First-principles data

Calculations on Nb on Se's site in free-standing monolayer 2H-MoSe2 with r2SCAN+rVV10 (remark: a lower bound, as the guest's own compounds aren't counted; not checked against measurements) yield a formation energy in charge state 0, Mo-rich conditions, with Nb in equilibrium with bcc Nb of 3.04 eV and a formation energy in charge state 0, Se-rich conditions, with Nb in equilibrium with bcc Nb of 4.06 eV.
With rev-vdW-DF2, we obtain for the band of the O-H stretch of hydrogen-bonded OH bonded to two Hf (one mode per cell) at the reacting site before the step O-H* + HfCl4 → O-HfCl3* + HCl on amorphous HfO2 with 6.7 OH per nm² (1.2 nm² cell) (remark: not checked against measurements; one small patch, and a learned potential made the glass) an IIR per cell (E ⊥ surface) of 8.6 km/mol.
Calculations on an In atom (bonded to 5 O; 3.94 Å from the defect) at interstitial H (charge +1; as a hydroxyl; nearest metals In at 2.5 Å, In at 2.6 Å, In at 2.6 Å, In at 2.7 Å and In at 3.2 Å) in amorphous In-Ga-Zn oxide (In:Ga:Zn = 10:1:1) with DFT (r2SCAN) (remark: such values missed their lab check, which had only other elements; a learned potential made the glass) yield a ¹¹⁵In quadrupolar coupling constant C_Q of 155 MHz and an asymmetry parameter of the nuclear quadrupole interaction of 0.67.
Calculations on the reaction O-VCl3* + NH3 → O-VCl2(NH2)* + HCl (co-reactant's ligand exchange; following O-H* + VCl4 → O-VCl3* + HCl; the grafted V is bonded to one O and one OH of the surface) on α-cristobalite SiO₂(101) with single silanols (one OH per surface Si) at 4.9 per nm² (in-plane supercell area 1.63 nm²) with r2SCAN+rVV10 yield a net charge of the reacting O atom from Bader analysis of the transition state of -1.45 e, a net charge of the reacting V atom from Bader analysis of the transition state of 1.99 e, a net charge of the reacting Cl atom from Bader analysis of the transition state of -0.51 e and a net charge of the reacting N atom from Bader analysis of the transition state of -1.21 e.
With harmonic transition-state theory on r2SCAN+rVV10//rev-vdW-DF2, we obtain for the reaction HCOOH* → HCO* + OH* on Mo(110) precovered with 7.1 CO per nm² (1.12 nm² cell) (remark: the same calculation in rev-vdW-DF2 missed its lab check on clean surfaces' barriers; any barrier to entering the layer is left out) a common logarithm of the reaction probability per surface collision from the gas phase at 300 °C, layer blocking not included of 0.0.
Calculations on scission of surface-bound CC(O)O into surface-bound CO₂ and a carbon adatom on Ir(100) with optB88-vdW//rev-vdW-DF2 (remark: the same calculation in rev-vdW-DF2 missed its lab check) yield a reaction barrier measured from the adsorbed reactant of 0.59 eV.
Calculations on Y on Al's site next to interstitial H in alpha-Al2O3 in R-3c (charge -1, atom: Y with 1 H at 1.83 Å and 6 O at 2.10 to 2.27 Å, part of the defect) with r2SCAN ΔSCF (remark: such values missed their lab check, which had only other elements) yield an Y 3d core-level shift with respect to Y_Al in the 0 charge state of -1.55 eV, an initial-state component of the Y 3d XPS chemical shift, referenced to yttrium substituting for aluminum in the 0 charge state of -1.38 eV and a final-state relaxation contribution to the Y 3d BE shift (reference: Y on the Al sublattice at charge 0) of -0.17 eV.
Calculations on an additional atom of chlorine in ZrSi₂ in Cmcm (on a Si site, having kicked out the Si atom) with RPBE (remark: not checked against measurements; a lower pair with a displaced host atom isn't counted; a host atom left its site as it relaxed) yield a defect formation energy relative to the lowest-energy Cl site at the Zr-rich limit where a native defect becomes spontaneous of 3.37 eV, a defect formation energy relative to the lowest-energy Cl site at the Si-rich limit where a native defect becomes spontaneous of 1.90 eV and a defect formation energy relative to the lowest-energy Cl site, with chemical potentials halfway between their extremes of 2.64 eV.
With ωB97X-D3(BJ), we obtain for the pre-reaction complex of the gas-phase protolysis Hf(NH₂)₂F₂ + NH₃ → Hf(NH₂)₃F + HF (spin-zero state) a length of the Hf–F bond that is cleaved in the reaction of 1.95 Å, a Mayer bond index of the Hf-F bond that the reaction cleaves of 0.92, a length of the H–N bond that is cleaved in the reaction of 1.02 Å, a Mayer bond index of the H-N bond that the reaction cleaves of 0.97, a Hf-N bond distance (bond that forms during the reaction) of 2.46 Å and a Mayer bond order of the new Hf–N bond made by the reaction of 0.28.
With r2SCAN+rVV10 with HSE06 band edges, we obtain for Asᵢ in MgZnSe₂ in P4̄m2 (ordered alloy, under the most favorable growth conditions for the defect, Δμ_As = 0 eV relative to the elemental phase) (remark: a lower state may be missing; an unsure finite-size correction; not checked against measurements) a formation energy at the VBM for charge state +4 of 1.04 eV.
With r2SCAN+rVV10, we obtain for a Se vacancy plus one H atom near the interface of amorphous Al₂O₃ on monolayer WSe₂ (1L-WSe₂ side of interface 1, defect-interface separation 1.6 Å) (remark: one site in one model; includes a wider rearrangement of the stack; not checked against measurements) a binding energy (positive if bound) relative to interstitial H 0.4 Å into the amorphous Al2O3 (Fermi level at the CBM of monolayer WSe2) of 0.53 eV.
Calculations on an O atom (neighbours Ga at 1.87 Å (which has 4 O), In at 2.13 Å (5 O), In at 2.20 Å (4 O); 3.24 Å from the defect) at an O vacancy holding one H (charge 0; as H on metal; the missing O was bonded to 2 In and 1 Zn; nearest metals In at 1.9 Å, Zn at 2.0 Å, In at 2.5 Å, Ga at 3.3 Å and In at 3.5 Å) in amorphous 3:1:1 indium-gallium-zinc oxide with HSE06 on r2SCAN geometries (remark: not checked against measurements; a learned potential made the glass; it may ionize in a larger cell; this form is never the stable one in HSE06) yield a ¹⁷O a_iso of -41.6 MHz, a principal ¹⁷O hyperfine coupling constant of smallest magnitude of -32.2 MHz, an intermediate-magnitude principal component of the oxygen-17 hyperfine interaction of -32.2 MHz and a principal value of A(¹⁷O) with the largest magnitude of -60.3 MHz.
With DFT (r2SCAN), we obtain for a pair of substitutional Ta and F atoms on the Cu sublattice of Cu in Fm3̄m (108 atoms in the defect-free supercell) (remark: not checked against measurements; the interaction reaches far, so further shells and periodic images may matter; only an order of magnitude, with no vibrational entropy) a log₁₀ Keq for the pairing reaction X + Y ⇌ XY at 100 °C (dilute limit, concentrations normalized per host atom) of 7.9 and a log₁₀ Keq for the pairing reaction X + Y ⇌ XY at 400 °C (dilute limit, concentrations normalized per host atom) of 4.4.
Calculations on CH₃CH₂I* → CH₃CHI* + H* on Ru(0001) precovered with 2.9 CH₂CHCH₂/nm² (slab cell with a surface area of 1.02 nm²) with optB88-vdW//rev-vdW-DF2 (remark: not checked against measurements; an adsorbed state may be short-lived) yield a ΔrE for separately adsorbed species of 0.45 eV.
With DFT-PBEsol, we obtain for the band of the symmetric C-H stretch of CH3 bonded to Si (3 modes per cell) at the reacting site after the step SiMe3(NMe2) → SiMe3* + NMe2* on bare (110) facet of GaAs (1.4 nm² per periodic cell) (remark: the product may have lower forms) an ω_harm (intensity-weighted mean) of 2912 cm^-1.
With r2SCAN on HSE06 geometries, we obtain for Si_Y–Ca_Y in cubic Y₂O₃ (charge -1, spin 1/2, on the Y site with 6 O at a mean 2.28 Å and the Y site with 6 O at a mean 2.28 Å, about C1 symmetry, nucleus: O with 4 Y at 2.21 to 2.30 Å, 4.18 Å from the atom with the most spin) (remark: this charge is never the stable one) a ∫(ρ↑ − ρ↓) dV over the atom's Voronoi cell of 0.059 electrons.